Calculated properties

With HSE06@PBE, we obtain for a two-dimensional structure of WTe$_2$ (in-plane uniaxial ε = -1.6%, ⊥ shortest lattice translation) (remark: doubtful: the step to a band edge, which was taken from another method's bands, may not hold here) a calculated band gap of 1.70 eV.
With r²SCAN+D4, we obtain for cubic K$_3$Bi (using the Rb$_3$Bi cell parameters) a calculated band gap of 0.34 eV.